Within DFT (r2SCAN), WNi₈ (I4/mmm) is found to have a magnetic moment at the W site of -0.06 Bohr magnetons.
Within DFT (r2SCAN), Y₂CoGe (Amm2) is found to have a magnetic moment at the Co site of 1.61 Bohr magnetons.
Within DFT (r2SCAN), ScZrVNi₃ (R3m) is found to have a magnetic moment at the Zr site of 0.05 Bohr magnetons, a magnetic moment at the V site of 0.79 Bohr magnetons and a magnetic moment at the Ni site of 0.22 Bohr magnetons.
HfAu2 (I4/mmm) was studied in DFT (r2SCAN), where its magnetic moment at the Hf site equals 0.09 Bohr magnetons.
NaTl₂RuF₆ (Fm-3m) was studied in DFT (r2SCAN), where its magnetic moment at the F site equals 0.00 Bohr magnetons.
Within r2SCAN+U, KSrPuCl6 (P-31c) is found to have a magnetic moment at the Pu site of 4.72 Bohr magnetons.
Na3InPu3Se8 (R-3m) was studied in r2SCAN+rVV10, where its magnetic moment at the Pu site equals 4.61 Bohr magnetons.
Within DFT (r2SCAN), ScNiRhAu (Pmmm) is found to have a magnetic moment at the Sc site of -0.06 Bohr magnetons, a magnetic moment at the Ni site of 0.51 Bohr magnetons, a magnetic moment at the Rh site of 0.22 Bohr magnetons and a magnetic moment at the Au site of 0.04 Bohr magnetons.
Mg₂Ni (I4/mmm) was studied in DFT (r2SCAN), where its magnetic moment at the Ni site equals 0.40 Bohr magnetons.
Ni2CoV2O8 (Cmce) was studied in r2SCAN+U, where its magnetic moment at the Ni site equals 1.68 Bohr magnetons, its magnetic moment at the Co site equals 2.58 Bohr magnetons and its magnetic moment at the V site equals 0.10 Bohr magnetons.
Rb₃U₃VS₈ (R-3m) was studied in r2SCAN+rVV10, where its magnetic moment at the U site equals 2.19 Bohr magnetons and its magnetic moment at the V site equals 2.35 Bohr magnetons.
Within DFT (r2SCAN), GdOs₂GeSi (I4mm) is found to have a magnetic moment at the Gd site of 7.10 Bohr magnetons.
Within DFT (r2SCAN), NaLiRhCl₆ (P-31c) is found to have a magnetic moment at the Rh site of 0.48 Bohr magnetons and a magnetic moment at the Cl site of 0.06 Bohr magnetons.
Within r2SCAN+U, Cs₃NpF₇ (Cm) is found to have a magnetic moment at the Np site of 2.61 Bohr magnetons.
Within DFT (r2SCAN), Mg₂Am₃Sb₃O₁₄ (R-3m) is found to have a magnetic moment at the Am site of 5.44 Bohr magnetons.
MnCo2 (Cmmm) was studied in DFT (r2SCAN), where its magnetic moment at the Mn site equals 3.31 Bohr magnetons.
Within DFT (r2SCAN), La₂Sc₂Ge₂O (I4/mmm) is found to have a magnetic moment at the La site of 0.19 Bohr magnetons, a magnetic moment at the Sc site of 0.09 Bohr magnetons and a magnetic moment at the Ge site of -0.03 Bohr magnetons.
AcNp2O8 (C2/m) was studied in DFT (r2SCAN), where its magnetic moment at the Np site equals 0.45 Bohr magnetons.
TiFeRhPt (I-4m2) was studied in DFT (r2SCAN), where its magnetic moment at the Ti site equals -0.36 Bohr magnetons, its magnetic moment at the Fe site equals 3.13 Bohr magnetons, its magnetic moment at the Rh site equals 0.34 Bohr magnetons and its magnetic moment at the Pt site equals 0.16 Bohr magnetons.
Na₃PuV₂Se₆ (C2/m) was studied in DFT (r2SCAN), where its magnetic moment at the Pu site equals 4.47 Bohr magnetons and its magnetic moment at the V site equals 2.15 Bohr magnetons.
Within DFT (r2SCAN), Li₃NpPu₂Se₆ (C2/m) is found to have a magnetic moment at the Np site of 3.70 Bohr magnetons and a magnetic moment at the Pu site of 4.85 Bohr magnetons.
Within DFT (r2SCAN), WNi₆Rh (I4/mmm) is found to have a magnetic moment at the W site of -0.06 Bohr magnetons and a magnetic moment at the Rh site of 0.08 Bohr magnetons.
Rb₂Pt₃NpO₁₂ (R-3m) was studied in DFT (r2SCAN), where its magnetic moment at the Pt site equals 0.28 Bohr magnetons.
Within r2SCAN+U, Tl₂Pb₂NpO₆ (C2/m) is found to have a magnetic moment at the Np site of 1.03 Bohr magnetons.
gadolinium trichloride (Cmcm) was studied in r2SCAN+rVV10, where its magnetic moment at the Gd site equals 6.96 Bohr magnetons.
Within r2SCAN+U, Cs₂CuNi₃F₁₂ (R-3m) is found to have a magnetic moment at the Cu site of -1.17 Bohr magnetons and a magnetic moment at the Ni site of 1.50 Bohr magnetons.
Ag4CuF7 (C2/m) was studied in DFT (r2SCAN), where its magnetic moment at the Cu site equals 1.03 Bohr magnetons.
Within r2SCAN+rVV10, C₁₂H₁₂CuN₁₀O₆ (P-1) is found to have a magnetic moment at the Cu site of 0.64 Bohr magnetons.
Na₃NiMn₃S₈ (R-3m) was studied in DFT (r2SCAN), where its magnetic moment at the Ni site equals -0.78 Bohr magnetons.
MgCrF5 (P212121) was studied in r2SCAN+U, where its magnetic moment at the Cr site equals 2.35 Bohr magnetons.
LiSr₄Tl₃ (R-3m) was studied in DFT (r2SCAN), where its magnetic moment at the Li site equals -0.15 Bohr magnetons.
Within DFT (r2SCAN), SiB6 (R-3m) is found to have a magnetic moment at the Si site of 0.09 Bohr magnetons.